Calculated properties

compound  case  functional  magnetization M [μ_B/atom]
Mn4FePtNi4  thin film exposing the (110) face, about 9 Å thick (on the ordered crystal's own axes), with Co for the outermost Mn  hybrid DFT (HSE06)  2.18